First-principles data

In the lab, CsAuI3 (I4/mmm) shows a band gap of 1.31 eV. We ran r2SCAN+rVV10 on tetragonal CsAuI3 perovskite (I4/mmm) and found that its theoretical energy gap is 0.5 eV. We ran HSE on Y3ScO6 (Ia-3) and found that its theoretical energy gap is 5.4 eV. When CaBaTe<sub>4</sub> (I422, No. 97) is calculated with r2SCAN+rVV10, the theoretical energy gap is 0.6 eV. We ran HSE on Cu2SiSe2S (Cmc21) and found that its theoretical energy gap is 1.9 eV. When NbTaC<sub>2</sub> (R-3m, No. 166) is calculated with r²SCAN, the theoretical energy gap is 0.0 eV. We ran r2SCAN+rVV10 on Mg2TeSe (R3m) and found that its theoretical energy gap is 2.4 eV. Measurements on Ga8O5(BO4)(BO3)3 (C2/m) find a band gap of 4.46 eV (powder, sol-gel synthesis). We ran DD-r2SCANH with spin-orbit coupling on Ga8O5(BO4)(BO3)3 (Cm) and found that its theoretical energy gap is 6.8 eV. We ran r2SCAN+rVV10 on SrMg3Ag2 (P6/mmm) and found that its theoretical energy gap is 0.0 eV.